the gas-phase abstraction In(CH3)3 + F → In(CH2)(CH3)2 + HF | PBE0-D3(BJ)//ωB97X-D3(BJ) | ΔrH(298 K) -141.7 kJ mol⁻¹
the gas-phase silylation RhCl3 + SiHCl3 → Rh(SiCl3)Cl2 + HCl | ωB97M-V//ωB97X-D3(BJ) (remark: not checked against measurements; a ground state's spin is unsure) | ΔrH(298 K) -90.1 kJ mol⁻¹ | Gibbs free energy of reaction at 100 °C and 1 bar -82.0 kJ mol⁻¹ | Gibbs free energy of reaction at 200 °C and 1 bar -79.3 kJ mol⁻¹ | Gibbs free energy of reaction at 300 °C and 1 bar -76.6 kJ mol⁻¹ | Gibbs free energy of reaction at 400 °C and 1 bar -73.9 kJ mol⁻¹
gas-phase protolysis of Rh(hfac)(CO)2 by N2H4 to Rh(NH2NH)(CO)2 + H(hfac), Hhfac: hexafluoroacetylacetone (enol), hfac: hexafluoroacetylacetonate | PW6B95-D3(BJ)//ωB97X-D3(BJ) (remark: the same calculation in ωB97M-V missed its lab check on transition metals' reaction enthalpies) | ΔrH(298 K) 75.1 kJ mol⁻¹
gas-phase protolysis Cu(acac)2 + H2O2 → Cu(acac)(OOH) + Hacac, Hacac: acetylacetone (enol), acac: acetylacetonate | PBE0-D3(BJ)//ωB97X-D3(BJ) (remark: the same calculation in ωB97M-V missed its lab check on transition metals' reaction enthalpies) | ΔrH(298 K) 74.4 kJ mol⁻¹
gas-phase protolysis Cu(P(CH3)3)Cp + N2H4 → Cu(P(CH3)3)(NH2NH) + CpH | ωB97M-V//ωB97X-D3(BJ) (remark: this method missed its lab check on transition metals' reaction enthalpies) | ΔrH(298 K) 114.0 kJ mol⁻¹ | Gibbs free energy of reaction at 100 °C and 1 bar 104.1 kJ mol⁻¹ | Gibbs free energy of reaction at 200 °C and 1 bar 101.7 kJ mol⁻¹ | Gibbs free energy of reaction at 300 °C and 1 bar 99.3 kJ mol⁻¹ | Gibbs free energy of reaction at 400 °C and 1 bar 97.0 kJ mol⁻¹
the gas-phase protolysis Rh(MeCp)(chd) + N2H4 → Rh(NH2NH)(chd) + MeCpH, MeCpH: 1-methylcyclopentadiene, chd: 1,3-cyclohexadiene | PBE0-D3(BJ)//ωB97X-D3(BJ) (remark: the same calculation in ωB97M-V missed its lab check on transition metals' reaction enthalpies) | ΔrH(298 K) 145.9 kJ mol⁻¹
vapor-phase reaction of Pt(CH2CHCH2)2 with SiH3N(CH3)2 to form Pt(CH2CHCH2)(N(CH3)2) and SiH3CH2CHCH2 | CCSD(T)//ωB97X-D3(BJ) (remark: not checked against measurements) | ΔrH(298 K) 86.2 kJ mol⁻¹
the gas-phase ligand exchange SiH(CH3)3 + GeH4 → SiH2(CH3)2 + GeH3CH3 | PW6B95-D3(BJ)//ωB97X-D3(BJ) (remark: not checked against measurements) | ΔrH(298 K) 16.6 kJ mol⁻¹